Calculated properties

TM run on ZrPtGe in P63mc finished: density of states within about 0.2 eV of the Fermi energy = 0.270 states/eV per atom, energy relative to the F-43m phase = -33.05 meV/atom
HSE06 run on MnCo4Ga3 in R-3m, -1.2% biaxial strain in the (0001) plane (remark: doubtful: the run may have ended in a false, metastable or unconverged electronic or spin state) finished: density of states within about 0.2 eV of the Fermi energy = 0.397 states/eV per atom, spin polarization near the Fermi level = -43.36 %, maximum atom-resolved spin moment = 3.950 Bohr magnetons, E_strain = 3.193 meV/atom, mean in-plane normal stress in the tension-positive convention = -2.997 GPa